| crystal | space group | case | method | remark | magnetic moment per atom [μ_B/atom] |
|---|---|---|---|---|---|
| monoclinic Fe3Co2Ni3B4 | #8 | - | DFT-PBEsol | - | 0.6 |
| TiVO4 | - | (110) slab, thickness ≈ 14 Å, indexed as {112} in the underlying tetragonal cell, Se substituted for the outermost O | DFT-PBEsol | - | 0.2 |
| orthorhombic KRbMnF5 | #47 | - | optB88-vdW+U+SOC | - | 0.5 |
| Fe3Ir | Fm-3m | - | OFR2 | - | 2.3 |
| monoclinic Co3GaAl2In | #12 | - | AM05 | - | 0.1 |
| westerveldite (iron arsenide) | - | - | DFT (LDA) | not the ground state | 0.2 |
| tetragonal Gd2AgZn(1 1 0) surface | #123 | 7.6 Å thick film | HISS | - | 4.0 |
| rhombohedral ZrNbFeCo3 | #160 | - | DFT-PBEsol | doubtful | 0.4 |